DFT results

* Na₂KCs₃As₂ (#12): DFT (PBEsol) (remark: doubtful: the cell and its end members may not have kept one structure) energy of mixing from Cs3Na3As2 and Cs3K3As2 in the R-3m structure -9.894 meV/atom